Calculated properties

Task: estimate the r²SCAN result for AuCu3-type In₃Y (Pm3̄m, #221) (+1.5% biaxial strain in the (001) plane, other dimensions held).
Answer: ρλ figure of merit for basal-plane transport 12.08 10⁻¹⁶ Ω m², ρ × λ parallel to the c axis 10.49 10⁻¹⁶ Ω m², strain energy per atom 5.006 meV/atom and average in-plane stress (tensile positive) 2.077 GPa